Computed values

When an isolated neutral Sb–La atom pair (most stable electronic state found, E = 0 for the dissociated atoms) is calculated with scalar-relativistic MP2 (remark: not checked against measurements), the energy relative to the separated atoms at R = 0.45 Å is 5117.3 eV, the energy relative to the separated atoms at R = 0.5 Å is 3748.6 eV, the energy relative to the separated atoms at R = 0.6 Å is 2057.5 eV, the energy relative to the separated atoms at R = 0.7 Å is 1232.2 eV, the energy relative to the separated atoms at R = 0.8 Å is 779.8 eV and the energy relative to the separated atoms at R = 1 Å is 323.3 eV. When an ordered monolayer of the phosphonic acid C10H6F17O3P (R-PO(OH)2 → RPO3H* + ½ H2, R = 1H,1H,2H,2H-perfluorodecyl) on unmodified tantalum (110) (2.61 molecules per square nanometre, with 1 in the computational cell) is calculated with r2SCAN+rVV10 on rev-vdW-DF2 geometries (remark: not checked against measurements), the energy of reaction per attached molecule starting from the unfunctionalised substrate and the gas (negative if downhill) is -4.07 eV and the bare-substrate work function is 5.02 eV.